A (001) slab of orthorhombic LaRhSn$_{2}$ [Cmcm, No. 63] (4.6 Å thick film) was studied in rev-vdW-DF2 (remark: doubtful: it includes the strain energy of another functional's geometry), where its specific surface energy equals 0.91 J/m2.
Within r2SCAN, the neutral point defect V$_\text{In}$ in cubic HInO$_{2}$ [P2$_{1}$3, No. 198] (vs. pure elements, 64 atoms/cell) is found to have a formation enthalpy of 8.38 eV.
Within PBEsol, monoclinic Cu$_{2}$PS$_{6}$Sb [Cm, No. 8] is found to have a formation energy per atom of -0.12 eV per atom.
The (101) surface of Cu2ZnI4 [I-42m] (21.3 Å film) was studied in PBEsol, where its specific surface energy equals 0.14 J/m2.